DFT results

Task: estimate the r²SCAN on r²SCAN+rVV10 geometries result for a surface Co atom (bonded to H and 9 Co; level with the adsorbate-free surface's top heavy atom; one of 3 alike) beside reacted HI (split into I (on Co) and H (on Co)) on pristine Co(0001) (adsorbed at an areal density of 1.19/nm²) (remark: other products may be lower).
Answer: Bader charge of Co (ground state) 0.07 e, Bader charge of Co (with the core hole, counting its charge) -0.05 e, local spin moment of Co (ground state) 1.81 μB and local spin moment of Co (with the core hole) 0.47 μB

Q: What does r2SCAN give for vacancy-mediated migration of Co in ZrC [Fm-3m] (substitutional on the C site, paired with V_C)?
A: The Bader charge of Co (at the transition state) is -0.99 e, the magnetic moment of Co (at the transition state) is 0.11 μB, the relaxation volume (at the transition state) is 16.0 Å³, the shortest Co-C distance (at the transition state) is 1.86 Å and the shortest Co-Zr distance (at the transition state) is 2.38 Å.

Q: What does r2SCAN give for Ta-site Co at the energy barrier top for 1/2[1-11] shear on (110) in Ta [Im-3m]?
A: The Bader charge of Co (on the site nearest the fault plane) is -0.92 e, the distance from Co to its nearest atom (on the site nearest the fault plane) is 2.646 Å, the Bader charge of Co (far from the fault) is -0.82 e, the distance from Co to its nearest atom (far from the fault) is 2.784 Å and the relaxation volume (far from the fault) is -6.9 Å³.

Q: What does r2SCAN give for interstitial Co (Co_i) diffusion in Mo3Si [Pm-3n]?
A: The Bader charge of Co (in the lowest state) is -0.84 e, the magnetic moment of Co (in the lowest state) is 0 μB, the relaxation volume (in the lowest state) is 16.2 Å³, the shortest Co-Mo distance (in the lowest state) is 2.17 Å and the shortest Co-Si distance (in the lowest state) is 2.24 Å.

Q: What does r²SCAN on r²SCAN+rVV10 geometries give for a surface Co atom (bonded to 7 Si, and to Mo of the adsorbate; 0.8 Å below the adsorbate-free surface's top heavy atom) beside intact adsorbed MoOCl4 on bare CoSi2(111) slab whose topmost trilayer is Si–Co–Si (adsorbed at an areal density of 0.91/nm²) (remark: partly dissociated, with a bond stretched by over 18%; at best metastable, as a reacted form is lower)?
A: The Bader charge of Co (ground state) is -1.24 e and the Bader charge of Co (with the core hole, counting its charge) is -0.92 e.